rev-vdW-DF2 predicts that the reaction MoCp2Cl2* + Si* → MoCp2Cl* + SiCl* on Mo(110) precovered with 11.4 Si per nm² (surface cell area 1.75 nm²) (remark: this method missed its lab check on clean surfaces' barriers; the surface itself rearranges) has an energy barrier measured from the isolated adsorbed reactants of 0.77 eV.

r2SCAN+rVV10//rev-vdW-DF2 gives the reaction Ir(C2H4)2(Cp)* + O* → Ir(cyclo[CCHCHCHCH])(C2H4)2* + OH* on Ir(111) precovered with 5.0 O per nm² (1.61 nm² cell) (remark: the same calculation in rev-vdW-DF2 missed its lab check on clean surfaces' barriers; a lower path, on which other bonds change too, may exist) an energy barrier measured from the isolated adsorbed reactants of 0.65 eV.

RPBE//rev-vdW-DF2 gives the CH2C(O)CHC(CH)O* + O* → CH2C(O)CHC(C)O* + OH* step on the (100) surface of Rh an energy barrier measured from the isolated adsorbed reactants of 1.08 eV.